First-principles data

* Al8PAs5Sb2 (Pm, no. 6), neutral interstitial Al (Al_i), 48-atom cell: RS-DDH maximum atom-resolved spin moment 0.010 μB
* CuY5Te4(110) surface (I4/m, no. 87), 20.1 Å film: DFT-PBEsol WF 3.47 eV
* IrSc6Te2 (P31m, no. 157), Pb on the Ir site (PbIr), 1 in 6: DFT-PBEsol DOS near EF (about ±0.4 eV) 1.028 states/eV per atom
* In4GaAl3N8 (Pm), neutral In vacancy (site 4 of 4), 32-atom cell: DFT (r2SCAN) total spin moment ms of the cell 3 μB, maximum atom-resolved spin moment 0.615 μB
* AgCo4Nb (F-43m, no. 216), neutral Nb on the Co site (NbCo), 24-atom cell, from the pure elements: DFT (r2SCAN) formation energy E_f 0.90 eV
* Y5PtSe4 (I4/mmm), (100) surface, 4.0 Å film: r²SCAN+D3(BJ) DOS near EF (about ±0.2 eV) 1.094 states/eV per atom
* Sr2As (I4/mmm, no. 139), Bi on the As site (BiAs), 1 in 10: hybrid DFT (HSE06) theoretical energy separation between the highest filled and lowest empty states 0.103 eV
* geikielite (MgTiO3) (R-3), Rh substituting for Ti, 1 in 8: MS1 total spin moment ms of the cell 1 μB, maximum atom-resolved spin moment 0.673 μB